dissociation of adsorbed SiI3N(C(CH3)(NCH(CH3)2))(CH(CH3)2) into adsorbed iPr-amd and adsorbed SiI3 on Ni/Si-terminated NiSi(111), iPr-amd: N,N'-diisopropylacetamidinate | optB88-vdW//rev-vdW-DF2 (remark: not checked against measurements; a lower, chelated state may have been missed) | reaction energy E_rxn, non-interacting separate adsorbates -2.42 eV
non-crystalline InGaZnO4, In atom (bonded to 5 O and 1 H; to 5 O without the defect; 1.79 Å from the defect) at interstitial H (charge -1; as H on metal; nearest metals In at 1.8 Å, In at 1.8 Å, Ga at 2.7 Å, Ga at 3.1 Å and In at 3.2 Å) | LAK on r2SCAN geometries (remark: such values missed their lab check, which had only other elements; a learned potential made the glass; usually not the lowest form at this charge) | ¹¹⁵In quadrupolar coupling constant C_Q -245 MHz
NEt3 adsorbed on α-cristobalite SiO2(101) with 2.4 OSiMe3 and 2.4 OH per nm², intact molecule, surface coverage 0.61 nm^-2 | r2SCAN+rVV10 (remark: distant slab atoms move, so it may depend on the cell's size; one of several forms of this termination) | net QTAIM charge of the adsorbate 0.08 e | E_vac(after adsorption) − E_vac(before adsorption) -0.27 eV
an adlayer of CH2CHCHCH2 on Ru(0001), 1.02 nm² cell | r2SCAN+rVV10//rev-vdW-DF2 | average binding energy per adsorbate at 1.0 per nm², with negative meaning bound -2.90 eV | average binding energy per adsorbate at 2.0 per nm², with negative meaning bound -2.78 eV | average binding energy per adsorbate at 2.9 per nm², with negative meaning bound -2.65 eV | average binding energy per adsorbate at 3.9 per nm², with negative meaning bound -2.22 eV
gas-phase silylation reaction Co(CH2CHCH2)(CO)3 + SiH2Cl2 → Co(SiHCl2)(CO)3 + CH3CHCH2 | PBE0-D3(BJ)//ωB97X-D3(BJ) (remark: not checked against measurements; part of the path wasn't followed, so the barrier may be higher) | enthalpy of the singlet transition state relative to the separated reactants at 298 K 69.0 kJ/mol
Ge(100)-(2×1) with 0.5 ML SH and 0.5 ML H (one of each on every dimer, SH all on one side of the row), band of the bend of GeH bonded to three Ge (8 modes per cell), 1.3 nm² surface cell | r2SCAN+rVV10 (remark: not checked against measurements; this method's intensities are noisy on Si and Ge, and weak ones by twofold or more) | I_IR per cell (E ⊥ surface) 1.7 km/mol
clean beta-phase Si3N4(0001) substrate after AlCl3 adsorption, intact molecule, surface coverage 0.67 nm^-2 | r2SCAN+rVV10 (remark: the surface is metastable, as it has a lower form; at best metastable, as a reacted form is lower in r2SCAN+rVV10) | surface deformation energy 0.76 eV | adsorbate deformation energy 1.24 eV | E_int between the deformed adsorbate and surface -6.21 eV | nonlocal correlation contribution to the adsorption energy (dispersion) -0.40 eV | change in zero-point energy upon adsorption 0.05 eV | harmonic wavenumber of the highest-frequency adsorbate mode 902 cm^-1
clean Si(001)-2×1, strained by +3.0% in its plane, reaction AsH3(g) → AsH2* + H* (dissociative adsorption) at the two atoms of one dimer (bare Si and bare Si), 2.51 nm² cell | RPBE//r2SCAN+rVV10 (remark: not checked against measurements) | pre-reaction adsorption energy, negative when bound -0.46 eV | overall reaction energy, from the separated reactants to the product -1.97 eV